With HSE06 hybrid DFT, we obtain for W4VN5 (P-6m2, #187) a calculated VBM–CBM gap of 0.00 eV. With B3PW91, we obtain for CaBeSi2N4 (I-4, #82) a calculated VBM–CBM gap of 4.79 eV.